Calculated properties

r2SCAN+rVV10 gives HfCl$_4$ on the clean TiO$_2$-terminated tetragonal SrTiO$_3$(001) surface (coverage 0.83 per nm², intact) (remark: the real surface's reconstruction is left out) a min. d(Hf–Sr), adsorbate Hf to surface Sr of 3.17 Å, a min. d(Cl–Ti), adsorbate Cl to surface Ti of 2.39 Å, a min. d(Hf–O), adsorbate Hf to surface O of 2.11 Å and a largest change in Hf-Cl bond length on adsorption of 0.411 Å.